Simulation summary

We ran WC on ZrTi3Si4 [#11] (+2.25% uniaxial strain along [010]) (remark: doubtful: the average over energy may be far from the value at the Fermi level itself, and can even change the other way) and found that its mean density of states in a window of roughly ±0.4 eV centred on EF is 0.404 states/eV per atom.